According to r2SCAN meta-GGA, a (001)-oriented surface of rock-salt AgCl (16.8 Å film) (remark: doubtful: it includes the strain energy of another functional's geometry) has a γ_surf of 0.24 J/m2.
At the DFT (PBEsol) level, a (100)-oriented surface of orthorhombic B3NP2 in Imm2 (6.0 Å film) shows a γ_surf of 1.39 J/m2.
At the MACE-MPA-0 (machine-learned potential) level, a (110)-oriented surface of tetragonal ScInN2 in P4/mmm (11.5 Å film) shows a γ_surf of 0.99 J/m2.
According to DFT (PBEsol), a (100)-oriented surface of orthorhombic BaTa2O6 in Pbam (6.1 Å film) has a γ_surf of 0.88 J/m2.
At the DFT (PBE) level, the (001) surface of CuP2 in P21/c (13.7 Å film) (remark: doubtful: it includes the strain energy of another functional's geometry) shows a γ_surf of 1.16 J/m2.
At the MS2 level, a (11-20)-oriented surface of rhombohedral CaGa2As2 in R-3m (4.0 Å film) (remark: doubtful: it includes the strain energy of another functional's geometry) shows a γ_surf of 0.65 J/m2.
At the DFT (PBE) level, a (11-20)-oriented surface of rhombohedral Hg5SSe2Te2 in R3m (6.6 Å film) (remark: doubtful: it includes the strain energy of another functional's geometry) shows a γ_surf of 0.11 J/m2.
According to DFT (PBEsol), a (100)-oriented surface of tetragonal LaRh2InSb in I4mm (6.6 Å film) has a γ_surf of 1.24 J/m2.